[HSE] N-containing O vacancy near the interface of Al2O3 on an As-terminated In0.5Ga0.5As(001) surface, 1.0 Å into the amorphous Al2O3 from interface 1, the upper As-terminated (001) face of In0.5Ga0.5As against Al2O3 (remark: one site in one model; a metastable level; this method missed its lab check): (+1/0) charge transition level above the VBM of In0.5Ga0.5As = 0.04 eV